According to PET-OMat-S (machine-learned potential), ZrHfLiN3 (C2/m, monoclinic) has a volume per atom of 11.8 A^3/atom. At the GGA-PBEsol level, a Sc(Nb) center in Co8Nb2TaTi (P-4m2, tetragonal) (sublattice concentration 1/4) shows a unit-cell edge length a of 4.692 angstrom, a c lattice constant of 6.637 angstrom, an average bond length at the dopant site (16 nearest neighbors) of 2.807 angstrom and a relative change in volume per atom of 0.583 %. At the r2SCAN meta-GGA level, a Co(Pd) center (6-fold site) in TlPd2Se3 (P-3m1, trigonal) (sublattice concentration 1/12) shows a unit-cell edge length a of 7.377 angstrom, a c lattice constant of 5.840 angstrom, an average bond length at the dopant site (6 nearest neighbors) of 2.407 angstrom and a relative change in volume per atom of -3.224 %. At the r2SCAN meta-GGA level, a Mo(Ir) center in B2 AlIr (Pm-3m, cubic) (12.5% Mo-doped) shows a density of states within about 0.4 eV of the Fermi energy of 0.354 states/eV per atom. At the r2SCAN meta-GGA level, an Ir(Si) center in Ni2ZrSi2 (I4/mmm, tetragonal) (sublattice concentration 1/10) shows a unit-cell edge length a of 3.744 angstrom, a c lattice constant of 9.830 angstrom, an average bond length at the dopant site (5 nearest neighbors) of 2.433 angstrom and a relative change in volume per atom of 1.623 %. At the optB88-vdW level, a C(B) center (8-fold site) in W2CaB6 (Immm, orthorhombic) (sublattice concentration 1/18) shows a density of states within about 0.4 eV of the Fermi energy of 0.242 states/eV per atom. At the PET-OMAD-S (machine-learned potential) level, a V(Te)^{0} center (site 4 of 4) in SnGeTe2 (Pm, monoclinic) (vs. pure elements, 32 atoms/cell) shows a formation enthalpy of 1.76 eV. At the HSE06 hybrid DFT level, an In(Mg) center in VMgO3 (Cmcm, orthorhombic) (sublattice concentration 1/6) shows a calculated max. energy gap near EF of 2.272 eV, a calculated HOMO-LUMO gap of 0.953 eV, a total magnetic moment per cell of 7 μB and a maximum spin magnetic moment on a single atom of 0.936 μB. At the GGA-PBEsol level, the (110) surface of Hf4MoPd (P4/mmm) (4.7 Å film) (remark: doubtful) shows a density of states within about 0.2 eV of the Fermi energy of 1.153 states/eV per atom. According to HSE06 hybrid DFT, a Ru(Ta) center in M-type TaGdO4 (sublattice concentration 1/4) has a substitution energy of 8.04 eV. At the N12-SX level, a V(Sb)^{0} center in InSbGeTe4 (R3m, rhombohedral) (simulation box of 28 atoms) shows a calculated max. energy gap near EF of 0.465 eV and a calculated HOMO-LUMO gap of 0.000 eV. At the r2SCAN meta-GGA level, NiPdCo6 (P3m1, trigonal) shows a density of states within about 0.4 eV of the Fermi energy of 0.828 states/eV per atom, a spin polarisation in the vicinity of the Fermi level of -66.79 % and a maximum spin magnetic moment on a single atom of 2.038 μB. At the r2SCAN meta-GGA level, a neutral Ag vacancy (site 1 of 2) in AgH2SO5 (P-1) (36-atom cell) shows an average nearest-neighbor outward relaxation at the defect site of 0.069 angstrom and a largest host-atom relaxation distance of 1.111 angstrom. According to vdW-DF2, the (001) Ru4YP2 surface (P42/mnm, tetragonal) (9.4 Å thick film) has a density of states within about 0.2 eV of the Fermi energy of 1.047 states/eV per atom. At the r2SCAN meta-GGA level, a (110)-oriented film of InLa (film thickness ~14 Å) shows a vacuum work function of 3.08 eV. According to HSE06 hybrid DFT, the (10-10) HfGa2CdO6 surface (P-3m1, trigonal) (8.9 Å thick film) has a calculated VBM–CBM gap of 2.88 eV.